According to r2SCAN+rVV10, Ta$_{2}$Nb$_{3}$VN$_{6}$ [P3m1] (ordering with P3m1 symmetry, 0% of pairs unlike) has a near-Fermi-level density of states (DOS, window half-width ≈ 0.4 eV) of 0.112 states/eV per atom.